r2SCAN+rVV10 with HSE06 band edges predicts that P63/mmc Mo2GaC(0001) on Fd-3m CoCr2O4(111) (remark: this method failed a lab check: a barrier's change between two metals on one substrate) has an electron barrier height of 1.77 eV and a hole barrier height of 2.08 eV. r2SCAN+rVV10 with HSE06 band edges gives a film of TiGe2(001) on rhombohedral Ga2O3(0001), fit 2 (remark: this method failed a lab check: a barrier's change between two metals on one substrate) an electron barrier height of 0.867 eV and a hole barrier height of 3.77 eV. r2SCAN+rVV10 with HSE06 band edges gives a film of Cu(111) on CdBr2(0001) [4H polytype] (remark: this method failed a lab check: a barrier's change between two metals on one substrate) an electron barrier height of 0.247 eV and a hole barrier height of 3.64 eV. r2SCAN+rVV10 with HSE06 band edges gives HfSiO4(100) (zircon type) with a Mo(110) overlayer an electron barrier height of 2.53 eV.